[HISS] TaNb₃AsBi₃ (space group No. 25), uniaxial strain ε = -2.4% along [010]: density of states within about 0.2 eV of the Fermi level = 0.189 states/eV per atom, energy relative to the unstrained cell = 4.907 meV/atom, uniaxial stress, positive in tension = -3.051 GPa
[LDA] BrF₅ (space group No. 36) (remark: without LO-TO splitting): highest zone-center phonon = 639 cm⁻¹